First-principles data

Calculations on ordered Sn₀.₅Ge₀.₅Te (P3m1, trigonal) ((3+3) SL) with PET-OMat-S (machine-learned potential) yield a cell volume per atom of 30.8 Å^3/atom.
With rigid-ion Morse (force field), we obtain for BaSrZrSnO6 (Pmmm) (1 + 1 superlattice) a cell volume per atom of 14.2 Å^3/atom.